Simulation summary

## SrRh4P3 [P4/mmm, tetragonal]
r2SCAN+SOC results
formation energy: -0.99 eV/atom

## YAlGe [P-6m2, hexagonal]
r2SCAN+D3(BJ)-ATM results
formation energy: -0.71 eV/atom

## In2Ga5P7 [R3m]
LDA results
remark: doubtful: it includes the strain energy of another functional's geometry
formation energy: -0.31 eV/atom

## tribarium diphosphide [P-3m1, trigonal]
r2SCAN results
formation energy: -1.22 eV/atom
lab value: Ba3P2 (phase not stated): formation enthalpy -118 kcal/mol (298 K)